Q: What does rev-vdW-DF2 give for trifluoroacetylacetone (enol) adsorbed on bare Rh(111) (coverage 1.01 per nm², intact) (remark: the same calculation in r2SCAN+rVV10 missed its lab check)?
A: The E$_{ads}$ (negative for stable adsorption) is -1.75 eV.

Task: estimate the HSE06-D3//r2SCAN+rVV10 result for SOCl$_{2}$ on Si(100)-(2×1) with each dimer atom capped by a single H (coverage 0.85 per nm², intact) (remark: not checked against measurements; at best metastable, as a reacted form is lower in r2SCAN+rVV10).
Answer: E$_{ads}$ (negative for stable adsorption) -0.43 eV

Q: What does RPA+rSE@PBEsol//r2SCAN+rVV10 give for BCl$_{3}$ adsorbed on the clean α-Al$_{2}$O$_{3}$(0001) surface (coverage 0.73 per nm², intact) (remark: not checked against measurements; at best metastable, as a reacted form is lower in r2SCAN+rVV10; a bond of the surface opens)?
A: The E$_{ads}$ (negative for stable adsorption) is -1.89 eV.

Task: estimate the r2SCAN+rVV10 result for the TiI₄/m-HfO₂(-111) adsorption system, fluorinated surface with 18.3 fluorine atoms/nm² (associative (non-dissociative) adsorption at 0.76 nm⁻²) (remark: not checked against measurements; the surface is metastable, as it has a lower form; a bond of the surface opens).
Answer: E$_{ads}$ (negative for stable adsorption) -0.62 eV

Q: What does r2SCAN+rVV10 give for HCl adsorbed on hydroxylated wurtzite ZnO(10-10), with 3.0 terminal OH, 3.0 bridging OH and 3.0 H2O per nm² (coverage 0.75 per nm², intact) (remark: not checked against measurements; at best metastable, as a reacted form is lower in r2SCAN+rVV10)?
A: The E$_{ads}$ (negative for stable adsorption) is -0.49 eV.

Task: estimate the vdW-DF2 result for Hf(OiPr)4 adsorbed on bare TiN(100) (coverage 0.56 per nm², intact) (remark: the same calculation in r2SCAN+rVV10 missed its lab check; counts from the monomer, though the vapour can be largely dimers).
Answer: E$_{ads}$ (negative for stable adsorption) -2.89 eV

Task: estimate the optB88-vdW//rev-vdW-DF2 result for C$_{6}$H$_{6}$ adsorbed on the Ru (0001) facet (remark: the same calculation in rev-vdW-DF2 missed its lab check).
Answer: adsorption energy (negative values indicate binding) -2.20 eV and formation energy referenced to gas-phase CH$_{4}$ and H$_{2}$ 4.08 eV

Q: What does ωB97M-V//r2SCAN+rVV10 give for SiMe2Cl2 adsorbed on α-quartz SiO2(0001) with 9.7 geminal silanols per nm² (coverage 0.70 per nm², intact) (remark: the same calculation in r2SCAN+rVV10 missed its lab check)?
A: The E$_{ads}$ (negative for stable adsorption) is -0.41 eV.

Q: What does r2SCAN+rVV10//rev-vdW-DF2 give for SiH$_{3}$Cl on Si-terminated h-MoSi$_{2}$(10$\bar{1}$1) (remark: the same calculation in rev-vdW-DF2 missed its lab check)?
A: The adsorption energy (negative values indicate binding) is -0.34 eV and the reaction energy to form it from the gases SiH$_{4}$, HCl and H$_{2}$ is -1.13 eV.

Task: estimate the HSE06-D3//r2SCAN+rVV10 result for Si(nPr)(OMe)3 adsorbed on β-Si3N4(0001) with 6.0 NH2 and 6.0 NH per nm² (coverage 0.67 per nm², intact) (remark: not checked against measurements).
Answer: E$_{ads}$ (negative for stable adsorption) -0.83 eV

Q: What does rev-vdW-DF2//r2SCAN+rVV10 give for ZnCl$_{2}$ on C-type (bixbyite) In$_{2}$O$_{3}$(111) after fluorination to 10.1 F per square nanometre (coverage 0.56 per nm², intact) (remark: not checked against measurements; one of several forms of this termination)?
A: The E$_{ads}$ (negative for stable adsorption) is -1.58 eV.

Task: estimate the RPA+rSE@PBEsol//r2SCAN+rVV10 result for GaMe3 adsorbed on hydroxylated anatase TiO2(001), with 4.7 terminal OH per nm² (coverage 0.78 per nm², intact) (remark: not checked against measurements; the real surface's reconstruction is left out).
Answer: E$_{ads}$ (negative for stable adsorption) -0.95 eV

Q: What does ωB97M-V//r2SCAN+rVV10 give for adsorbed XeF$_{2}$ on a bare monoclinic ZrO$_{2}$ ($\bar{1}$11) surface (coverage 0.75 per nm², intact) (remark: not checked against measurements; at best metastable, as a reacted form is lower in r2SCAN+rVV10)?
A: The E$_{ads}$ (negative for stable adsorption) is -0.96 eV.

Task: estimate the r2SCAN+rVV10//rev-vdW-DF2 result for CH$_{2}$NH* on Al-terminated Al$_{3}$Ta(110) (remark: the same calculation in rev-vdW-DF2 missed its lab check).
Answer: adsorption energy (negative values indicate binding) -1.67 eV and reaction energy to form it from the gases CH$_{4}$, NH$_{3}$ and H$_{2}$ 1.01 eV

Q: What does r2SCAN+rVV10 give for Cr(CO)6 adsorbed on bare Cu(111) (coverage 1.14 per nm², intact) (remark: this method missed its lab check; at best metastable, as a reacted form is lower in r2SCAN+rVV10)?
A: The E$_{ads}$ (negative for stable adsorption) is -0.45 eV.

Q: What does rev-vdW-DF2 give for MoOCl4 adsorbed on Mo(110) precovered with 5.3 NH per nm² (1.12 nm² cell) (remark: this method missed its lab check on clean surfaces; the layer rearranges into a higher form than its reference, and a lower one may exist; a pose with a barely broken bond is lower; an adsorbed state may be short-lived; it may split as it lands)?
A: The adsorption energy (negative values indicate binding) is -5.74 eV and the weakening of adsorption relative to the clean surface (positive if weaker) is 0.34 eV.